First-principles data

| Formula | Symmetry | Case | Theory | Remark | Net p spin on the atom (in its PAW sphere) [electrons] |
|---|---|---|---|---|---|
| monoclinic HfO2 | P21/c | S on O's site next to interstitial H, charge 0, spin 1/2, on the O site with 3 Hf at a mean 2.08 Å, about C1 symmetry, nucleus: O with 4 Hf at 2.14 to 2.28 Å, 4.58 Å from the atom with the most spin | DFT-HSE06 | this charge is never the stable one | 0.010 |
| zircon (ZrSiO4) | - | point defect N_{O}, charge +2, spin 1/2, about C1 symmetry, nucleus: N with 1 O at 1.40 Å, 1 Si at 1.83 Å and 1 Zr at 2.21 Å, part of the defect and with the most spin | DFT-HSE06 | a lower, rearranged state exists | 0.548 |
| rock salt magnesia | - | point defect Ni_{Mg}, charge +1, spin 1/2, about D4h symmetry, nucleus: O with 5 Mg at 2.09 to 2.11 Å and 1 Ni at 2.13 Å, 2.13 Å from the atom with the most spin, mean of 2 alike | DFT-HSE06 | - | 0.074 |
| β-gallium(III) oxide | C2/m | N_{O}–Cl_{O} pair, charge +1, spin 1/2, on the O site with 3 Ga at a mean 1.91 Å and the O site with 3 Ga at a mean 1.87 Å, about C1 symmetry, nucleus: N with 3 Ga at 1.89 to 1.93 Å, part of the defect and with the most spin | DFT-HSE06 | - | 0.576 |
| cubic yttria | Ia-3 | Ge_{Y}–Ca_{Y} pair, charge +2, spin 1, on the Y site with 6 O at a mean 2.28 Å and the Y site with 6 O at a mean 2.28 Å, about C1 symmetry, nucleus: O with 4 Y at 2.21 to 2.37 Å, 6.49 Å from the atom with the most spin | DFT-HSE06 | - | 0.079 |
| alpha-aluminum oxide | R-3c | F_{O}–C_{O} pair, charge 0, spin 1/2, about C1 symmetry, nucleus: O with 4 Al at 1.82 to 1.98 Å, 2.78 Å from the atom with the most spin | DFT-HSE06 | - | 0.023 |
| zircon-type hafnium orthosilicate | - | point defect Zn_{Hf}, charge -1, spin 1/2, about Cs symmetry, nucleus: O with 1 Si at 1.67 Å and 1 Hf at 2.16 Å, with the most spin | DFT-HSE06 | this charge is never the stable one | 0.610 |
| monoclinic zirconium dioxide | P21/c | N_{O}–Al_{Zr} pair, charge -1, spin 1/2, on the O site with 3 Zr at a mean 2.09 Å, about C1 symmetry, nucleus: O with 1 Al at 1.86 Å and 2 Zr at 2.02 to 2.14 Å, 2.76 Å from the atom with the most spin | DFT-HSE06 | this charge is never the stable one | 0.011 |